Simulation summary

| crystal | space group | case | functional | remark | result |
|---|---|---|---|---|---|
| ordered Ta$_{0.5}$Nb$_{0.5}$Sn$_2$ | I4/mcm, tetragonal | - | HSE06 | - | density of states N(E) averaged over approximately E$_F$ ± 0.4 eV 0.439 states/eV per atom |
| InAlTe$_3$ | R3m, rhombohedral | Hg dopant on an Al site (Hg$_\text{Al}$), 1 in 7 | HSE12 | doubtful: the result may have an error that comes from the set-up or the analysis | density of states N(E) averaged over approximately E$_F$ ± 0.4 eV 0.314 states/eV per atom |
| Sc$_3$ZnAl$_3$Ge$_2$ | P31m, trigonal | - | PBEsol | - | density of states N(E) averaged over approximately E$_F$ ± 0.4 eV 0.468 states/eV per atom |
| Cu$_2$AgSn$_3$Sb$_3$ | R3, rhombohedral | - | r2SCAN+rVV10 | - | density of states N(E) averaged over approximately E$_F$ ± 0.4 eV 0.417 states/eV per atom; CuSnSb–AgSnSb mixing energy (P3m1 endmembers as reference) 12.98 meV/atom |